First-principles data

[harmonic transition-state theory on optB88-vdW//rev-vdW-DF2] reaction [CH3][N]1[SiH]2[N]([CH3])[C]12[CH3]* → cyclo[C(CH3)N(CH3)SiHN(CH3)]* on Ni/Si-terminated NiSi(010) (axes b < a < c) (remark: the same calculation in rev-vdW-DF2 missed its lab check on barriers; it probably has a faster way to split; an earlier saddle may be higher; further bonds break past the saddle): decadic logarithm of the backward rate coefficient in s⁻¹ at 300 °C = 12.4, log10 of the reaction probability per gas-surface collision at 300 °C = 0.0
[harmonic transition-state theory on RPBE//rev-vdW-DF2] reaction MoCp2Cl2* + Si(CH3)3* → MoCp2Cl* + SiCl(CH3)3* on Mo(110) (remark: an adsorbate's ring lies on the surface, and has nearly left its metal; the barrier may be far too high, as the path may not begin at the reactant's lowest pose): log10(k_rev/s⁻¹) at 300 °C, per site at unit coverages = -22.8